Quantum ESPRESSO (PBE, charged gate) gives the H–Si₆–Cl film strained by +1% at an areal hole concentration of 1.65×10¹³ cm⁻² a voltage on the gate of -1.52 V and a capacitance equivalent thickness of 1.81 nm.